Computed values

We ran HSE06 on the C–Sn complex (C_O–Sn_Hf) in m-HfO2 (remark: some electrons of C_O–Sn_Hf(-4) may be the host's own) and found that its binding energy E_b ((C_O-Sn_Hf)⁻⁴ formed from C_O⁻² + Sn_Hf⁻², positive = bound) is -1.11 eV.